{"formula": "tetragonal Ta3B2", "sg": "P4/mbm, no. 127", "case": "Au incorporated on the Ta sublattice (Au_Ta) (12-fold site), 1 in 18", "xc": "r2SCAN", "density of states within about 0.4 eV of the Fermi level [states/eV per atom]": 0.273}
{"formula": "cubic K2NbSnO6", "sg": "Fm-3m, no. 225", "case": "Pb incorporated on the Sn sublattice (Pb_Sn), 1 in 4", "xc": "HLE17", "density of states within about 0.4 eV of the Fermi level [states/eV per atom]": 0.572}
{"formula": "WCr4Al", "sg": "F-43m", "case": "Co substituting for Cr, 1 in 16", "xc": "PBEsol", "density of states within about 0.4 eV of the Fermi level [states/eV per atom]": 0.832}
{"formula": "triclinic Zr2TaSe6", "sg": "P-1, no. 2", "case": "Sb incorporated on the Se sublattice (Sb_Se) (next to 2 Ta and 1 Zr), 1 in 24", "xc": "r2SCAN", "density of states within about 0.4 eV of the Fermi level [states/eV per atom]": 0.300}
{"formula": "tetragonal Mg3Sc2Au2Zn", "sg": "P-4m2, no. 115", "case": "neutral missing Sc atom (v_Sc), 32-atom cell", "xc": "MS-B86bl", "density of states within about 0.4 eV of the Fermi level [states/eV per atom]": 0.542}
{"formula": "monoclinic PtSeTe", "sg": "C2/m, no. 12", "case": "S incorporated on the Se sublattice (S_Se) (site 2 of 2), 1 in 12", "xc": "TM", "density of states within about 0.4 eV of the Fermi level [states/eV per atom]": 0.332}
{"formula": "tetragonal Sr2Pt3AuAs4", "sg": "P-4m2, no. 115", "case": "neutral Sr antisite on the Pt site (Sr_Pt) (4-fold site), 40-atom cell", "xc": "PBEsol", "density of states within about 0.4 eV of the Fermi level [states/eV per atom]": 0.322}
{"formula": "monoclinic Mn2CoPtNi8", "sg": "P2/m, no. 10", "case": "Al incorporated on the Ni sublattice (Al_Ni) (site 2 of 5), 12.5% Al", "xc": "AM05", "density of states within about 0.4 eV of the Fermi level [states/eV per atom]": 1.247, "spin polarisation near the Fermi level [%]": -12.68, "net spin moment of the cell [μB]": 10.89, "largest spin moment on one atom [μB]": 3.158}